Computed values

mTASK run on intermetallic SrPd4In6 [I-42m, No. 121] finished: density of states within about 0.4 eV of the Fermi energy = 0.381 states/eV per atom
MS-PBEl run on La2Pt8P [Cm] finished: density of states within about 0.4 eV of the Fermi energy = 0.441 states/eV per atom
r²SCAN run on intermetallic Fe13In2Ga [Amm2, No. 38] finished: density of states within about 0.4 eV of the Fermi energy = 0.543 states/eV per atom, DOS spin polarization near EF = -42.88 %, largest local magnetic moment (spin contribution) = 2.806 μB, formation energy referenced to the Amm2 phases of Fe13Ga3 and Fe13In3 = 14.28 meV per atom
BEEF-vdW run on MgCoCuO3 (magnesium cobalt copper oxide) [Pmn2_1, No. 31] finished: density of states within about 0.4 eV of the Fermi energy = 0.717 states/eV per atom, largest local magnetic moment (spin contribution) = 1.733 μB
r2SCAN+rVV10 run on 6H-BaRuO3, point defect Au_Ru (site 2 of 2), 1-in-6 replacement finished: density of states within about 0.4 eV of the Fermi energy = 0.635 states/eV per atom
vdW-DF3-opt2 run on Hf2TaS2Se4 [P3m1, No. 156], neutral point defect v_Ta, supercell size: 36 atoms finished: density of states within about 0.4 eV of the Fermi energy = 0.225 states/eV per atom
GGA-PBEsol run on intermetallic CaYIn6 [P4/mmm, No. 123] finished: density of states within about 0.4 eV of the Fermi energy = 0.462 states/eV per atom
r²SCAN run on Y4GeBiSe2 [P2/m] finished: density of states within about 0.4 eV of the Fermi energy = 0.269 states/eV per atom
MS-B86bl run on YCu4 [I4/mmm] finished: density of states within about 0.4 eV of the Fermi energy = 0.437 states/eV per atom
GGA-PBEsol run on Y2FeC4 (yttrium iron carbide) [Ibam, No. 72], neutral point defect v_C (6-fold site), supercell size: 28 atoms finished: density of states within about 0.4 eV of the Fermi energy = 0.339 states/eV per atom
GGA-PBEsol run on intermetallic Co2FeAl [Fm-3m, No. 225], point defect Sn_Co, 1-in-16 replacement finished: density of states within about 0.4 eV of the Fermi energy = 0.603 states/eV per atom, DOS spin polarization near EF = -33.12 %, total spin moment ms of the cell = 39.77 μB, largest local magnetic moment (spin contribution) = 2.774 μB
r2SCAN+D3(BJ)-ATM run on intermetallic Ag2CuAl [C2/m, No. 12] finished: density of states within about 0.4 eV of the Fermi energy = 0.296 states/eV per atom